{"compound": "underdense amorphous InGaZnO4 of density 4.75 g/cm³", "system": "O atom (of a hydroxyl; neighbours Zn at 2.12 Å (which has 3 O), In at 2.18 Å (5 O), In at 2.32 Å (5 O); H at 0.967 Å; 0.97 Å from the defect) at interstitial H (charge -1; as a hydroxyl; nearest metals In at 2.5 Å, Zn at 2.6 Å, In at 2.8 Å, Zn at 2.8 Å and Zn at 2.8 Å)", "method": "HSE06 on r2SCAN geometries", "remark": "such values missed their lab check; a learned potential made the glass; metals trap two of the electrons, and in HSE06 such forms are almost never as stable as charge +1; includes a lasting rearrangement of the glass", "C_Q(¹⁷O) [MHz]": -6.41, "quadrupolar asymmetry": 0.18}